With LAK, we obtain for InVTe4 (P2_1/m, no. 11) (NSP calculation) a density of states within about 0.4 eV of the Fermi energy of 0.664 states/eV per atom.